Calculated properties

Within r2SCAN with spin–orbit coupling, n-type carriers in ScTiTaO₆ in P4₂nm is found to have a 600 K Seebeck coefficient when doped to 1e+18 carriers per cubic centimeter of -764 μV K⁻¹, a 600 K Seebeck coefficient when doped to 1e+19 carriers per cubic centimeter of -565 μV K⁻¹, a 600 K Seebeck coefficient when doped to 1e+20 carriers per cubic centimeter of -367 μV K⁻¹ and a 600 K Seebeck coefficient when doped to 1e+21 carriers per cubic centimeter of -174 μV K⁻¹.